Calculated properties

We ran r2SCAN on HSE06 geometries on N(O)–Zn(Al) in sapphire (Al₂O₃) (spin-1 center in the 0 charge state, symmetry close to C1) (remark: such values missed their lab check; not corrected for spin contamination) and found that its zero-field splitting D (spin-spin part only) is 38401 MHz and its size of the zero-field splitting E (spin-spin part only) is 774 MHz. When Ge(C)–V(C) in cubic diamond (C) (defect charge 0, electronic spin 1, close to trigonal D_3d symmetry) is calculated with hybrid DFT (HSE06) (remark: such values missed their lab check; not corrected for spin contamination), the zero-field splitting D (spin-spin part only) is 1213 MHz and the size of the zero-field splitting E (spin-spin part only) is 0.00 MHz. When Li(Ga)–N(O) in beta-Ga₂O₃ [C2/m] (charge +1, spin 1, on the Ga site with 4 O at a mean 1.84 Å and the O site with 3 Ga at a mean 1.91 Å, about C1 symmetry) is calculated with DD-PBE0 on HSE06 geometries (remark: such values missed their lab check; not corrected for spin contamination), the zero-field splitting D (spin-spin part only) is 40423 MHz and the size of the zero-field splitting E (spin-spin part only) is 165 MHz.